Formula & Space group & System & experiment & Theory & Remark & Result \\
\hline
Th$_{2}$NBiO & I$\bar{4}$m2, no. 119 & - & - & r²SCAN & - & elastic constant C$_{44}$ 28.02 GPa; polycrystalline Poisson's ratio ν (Hill average) 0.294; v$_{L}$ (polycrystal) 3.910 km s⁻¹; S-wave velocity of the polycrystalline material 2.112 km s⁻¹; θ$_{D}$^el 251.4 K \\
MgPb$_{3}$Te$_{2}$SSe & P1, no. 1 & - & - & GGA-PBEsol & - & theoretical band-gap energy 0.35 eV \\
SrPd$_{2}$InSi & P4/nmm, no. 129 & - & - & PET-OMat-S (machine-learned potential) & - & formation energy from the elements -0.72 eV per atom \\
Co$_{5}$Cu & P$\bar{6}$m2, no. 187 & (11$\bar{2}$0) surface, film thickness 4.9 Å & - & HISS & doubtful: the run may have ended in a false, metastable or unconverged electronic or spin state & magnetic moment 1.62 Bohr magnetons per atom \\
NiGa$_{5}$ & I4/mcm, no. 140 & Au on the Ni site (Au$_{\mathrm{Ni}}$), 1 in every 4 substituted & - & r²SCAN & doubtful & average DOS within approximately ±0.4 eV of the Fermi level 0.209 states/eV per atom \\
SrRuNiSi$_{2}$ & I$\bar{4}$m2, no. 119 & (100) surface, film thickness 8.0 Å & - & MACE-MPA-0 (machine-learned potential) & - & surface formation energy 1.23 J/m² \\
WMoSSe$_{3}$ & P2$_{1}$/m, no. 11 & sheet, 2 monolayers & - & LDA & - & CBM depth below vacuum 3.96 eV \\
CoNiSi & Pnma, no. 62 & - & - & HSE12 & - & average DOS within approximately ±0.4 eV of the Fermi level 0.428 states/eV per atom \\
La$_{3}$Pd$_{4}$Ge$_{4}$ & C2/m, no. 12 & Si on the Ge site (Si$_{\mathrm{Ge}}$) (5-fold site), 1 in every 12 substituted & - & r²SCAN & - & a-axis length 6.102 Å; lattice constant b 25.09 Å; lattice constant c 4.261 Å; average distance from the dopant site to its 5 nearest neighbors 2.449 Å; change in cell volume per atom -0.354 % \\
platinum disulphide & R$\bar{3}$m, no. 166 & - & PtS2 (P-3m1): band gap 0.95 eV & LDA & - & theoretical band-gap energy 0.78 eV \\
Mg$_{3}$Sc$_{2}$Ru & P4/mmm, no. 123 & Li on the Mg site (Li$_{\mathrm{Mg}}$) (next to 12 Mg), 1 in every 27 substituted & - & r²SCAN & - & average DOS within approximately ±0.4 eV of the Fermi level 0.426 states/eV per atom \\
AsP$_{5}$ & Cm, no. 8 & sheet, 2 monolayers & - & r²SCAN+rVV10 & doubtful & CBM depth below vacuum 4.33 eV \\
Ga$_{5}$PAs$_{3}$Sb & Imm2, no. 44 & - & - & HSE & - & theoretical lowest direct band-gap energy E$_{dir}$ 1.124 eV; hole effective mass m$_{h}$* harmonically averaged over directions 0.150 m_0 \\
Cs$_{2}$K$_{2}$OsO$_{4}$ & C2/m, no. 12 & - & - & GGA-PBEsol & - & lowest optical phonon frequency at Γ (imaginary shown as negative) 65.16 cm-1 \\
YbHg$_{2}$ & - & (11-20) film, approx. thickness 10 Å, Ag instead of the outermost Hg & - & HSE & - & E$_{vac}$ − E$_{F}$ 3.49 eV \\
Pd$_{2}$CuAs & Fm$\bar{3}$m, no. 225 & - & - & HISS & - & average DOS within approximately ±0.4 eV of the Fermi level 0.302 states/eV per atom \\